Task: estimate the r²SCAN result for orthorhombic LiMnP in Pnma.
Answer: net magnetic moment 0.0 μB/atom

Task: estimate the r²SCAN result for hexagonal ReNi$_2$ in P6$_3$/mmc.
Answer: net magnetic moment 0.4 μB/atom

Q: What does r²SCAN+rVV10 give for Sr2Lu2S5 in Cm?
A: The net magnetic moment is 0.0 μB/atom.

Q: What does r²SCAN give for monoclinic Ba$_2$MnFeO$_5$ in Cc?
A: The net magnetic moment is 0.0 μB/atom.